Crystal	Case	Theory	Remark	Defect level above the GaAs VBM for a change of charge from +2 to +1 with atoms frozen in the initial-state geometry [eV]	Franck-Condon relaxation energy in charge state +1 after the vertical transition from +2 [eV]	Mass-weighted atomic displacement on charge capture or emission, ΔQ (+2/+1) [amu^½ Å]
As vacancy in the interfacial region between HfO2 and the Ga-terminated GaAs(001) substrate	distance into GaAs from interface 1 of 1.8 Å, interface 1 being the upper (001) face of GaAs with cation termination, against HfO2, neighbours 4 Ga	HSE06	one site in one model; one charge is only metastable; this method missed its lab check; includes rebonding	0.78	1.04	9.2